## tetragonal Ta$_{2}$WMn intermetallic [P4/mmm, no. 123], (110) face, 6.6 Å slab
DFT (PBEsol) results
density of states within about 0.2 eV of the Fermi energy: 1.057 states/eV per atom
spin polarisation near the Fermi level: -3.71 %
largest single-site spin moment (m$_{max}$): 1.314 μB

## tetragonal NiAl$_{2}$O$_{4}$ (nickel aluminum oxide) [I4$_{1}$/amd, no. 141], aluminum-site chromium, substitution level 1/8
DFT (PBEsol) results
a-axis length: 5.723 angstrom
lattice parameter c: 8.089 angstrom
average distance from the dopant site to its 6 nearest neighbors: 1.982 angstrom
relative variation of the volume per atom: 0.845 %

## tetragonal AgAlSiTe$_{4}$ [I$\bar{4}$, no. 82], neutral tellurium interstitial, 35-site supercell
HSE06 hybrid DFT results
computed maximum gap around the Fermi energy: 1.543 eV
computed HOMO-LUMO gap: 1.543 eV

## orthorhombic InAu$_{3}$Sn intermetallic [Pmmn, no. 59], (100) face, 5.5 Å slab
r2SCAN meta-GGA results
nearest-neighbor distance averaged over all atoms: 2.764 angstrom
film thickness (nucleus to nucleus): 4.086 angstrom
closest atom–atom distance: 2.718 angstrom

## cubic Y$_{12}$Ni$_{6}$Sn intermetallic [Im$\bar{3}$, no. 204], neutral tin antisite on the nickel site, 38-atom cell, μ$_{i}$ = μ$_{i}$(pure element)
r²SCAN+rVV10 results
E$_{form}$: -0.30 eV

## tetragonal ScGe (scandium germanide) [I4$_{1}$/amd, no. 141], (101) face, 7.6 Å slab
PET-OMAD-S (machine-learned potential) results
specific surface energy: 1.48 J/m²

## breyite (CaSiO3) [P-1], Cu substituting for Ca (site 3 of 3), 1 in 6
BLYP results
net μ$_{spin}$ per cell: 1 μB
largest single-site spin moment (m$_{max}$): 0.558 μB

## face-centered cubic Ag, substitutional tungsten impurity, substitution level 1/27
DFT-LDA results
remark: doubtful: it includes the strain energy of another functional's geometry
substitution energy E$_{sub}$: 3.58 eV